First-principles data

Ga4N3Sb (#6) / r2SCAN / min. optical phonon freq. at Γ (imag. as negative) 80.90 cm⁻¹